{"formula": "Co5InAl4", "sg": "P4/mmm", "xc": "DFT (r2SCAN)", "log moment slope with log volume": 4.51, "hydrostatic bulk modulus [GPa]": 157}
{"formula": "hexagonal NiIr", "sg": "P-6m2", "xc": "DFT (r2SCAN)", "nearest neighbours (Ni–Ir) [Å]": 2.59}
{"formula": "monoclinic Ba6PtS5", "sg": "C2/m", "xc": "r2SCAN+rVV10", "hole mass (along [10−1]) [m_e]": 1.0, "hole mass (along [101]) [m_e]": 3.9, "hole mass (along b) [m_e]": 4.3}
{"formula": "Ba2CuAuSb2", "sg": "P-6m2", "xc": "r2SCAN+rVV10", "shear modulus [GPa]": 31.6, "Young's modulus [GPa]": 78.9, "Poisson ratio": 0.25, "density [g/cm³]": 7.23, "hydrostatic bulk modulus [GPa]": 50.1, "universal anisotropy index": 0.20}
{"formula": "tetragonal SmMg2H7", "sg": "P4_12_12", "xc": "DFT (r2SCAN)", "elastic constant (C11) [GPa]": 125, "elastic constant (C12) [GPa]": 52.3, "elastic constant (C13) [GPa]": 37.4, "elastic constant (C33) [GPa]": 128, "elastic constant (C44) [GPa]": 47.2, "elastic constant (C66) [GPa]": 66.7}
{"formula": "NaPb2AcS4", "sg": "I4/mmm", "xc": "r2SCAN+rVV10", "energy of formation [eV per atom]": -1.40}
{"formula": "orthorhombic EuAg5In", "sg": "Pnma", "xc": "DFT (r2SCAN)", "reflectance (450 nm) [%]": 66, "reflectance (550 nm) [%]": 68, "reflectance (633 nm) [%]": 72, "reflectance (650 nm) [%]": 72}
{"formula": "monoclinic CsTa(AsO4)2", "sg": "C2/m", "xc": "r2SCAN+SOC", "valence spin splitting [meV]": 0.00, "valence spin splitting coefficient α [eV Å]": 0.00, "conduction spin splitting [meV]": 0.00, "conduction spin splitting coefficient α [eV Å]": 0.00}
{"formula": "tetragonal Ti5Al2Sn", "sg": "I4/mcm", "xc": "DFT (r2SCAN)", "plasma frequency [eV]": 1.84, "rms Fermi velocity [×10⁵ m/s]": 1.73, "resistivity times mean free path [×10⁻¹⁶ Ω m²]": 27.8, "lowest plasma frequency [eV]": 1.80, "highest plasma frequency [eV]": 1.91, "resistivity times mean free path along best axis [×10⁻¹⁶ Ω m²]": 25.9}
{"formula": "VNi9Si2", "sg": "P4/mmm", "xc": "DFT (r2SCAN)", "bulk modulus [GPa]": 239}
{"formula": "tetragonal Ti2MnAu", "sg": "P4/mmm", "xc": "DFT (r2SCAN)", "volume [Å³ per atom]": 16.2}
{"formula": "monoclinic C15H12S8", "sg": "P2_1/c", "xc": "r2SCAN+rVV10", "distance to the next valence band [eV]": 0.08}
{"formula": "monoclinic RbNa2Np3S8", "sg": "Cm", "xc": "r2SCAN+rVV10", "effective density of valence states at 300 K [per cm³]": 3.3e+20, "distance to the next valence band of its spin [eV]": 0.00, "distance to the valence top of the other spin [eV]": 0.59}
{"formula": "triclinic C12H13Br2N3Pd", "sg": "P-1", "xc": "hybrid DFT (HSE06)", "calculated least direct gap [eV]": 3.75, "calculated band gap with spin-orbit coupling [eV]": 3.70}
{"formula": "tetragonal Mg8Mn", "sg": "I4/mmm", "xc": "DFT (r2SCAN)", "absorption of a small sphere in water (400 to 700 nm) [μm²/μm³]": 7.6, "absorption of a small sphere in water (700 to 1350 nm) [μm²/μm³]": 1.8}
{"formula": "tetragonal MnCuZn6", "sg": "P4/mmm", "xc": "DFT (r2SCAN)", "energy of formation [eV per atom]": -0.07}